formula  symmetry  case  functional  theoretical Eg [eV]
SrPbF₄ (112̄0) surface  R3̄m  8.3 Å thick film  HSE06@PBE  6.15
BaCaZrHfO6  F-43m  -  optB88-vdW  3.49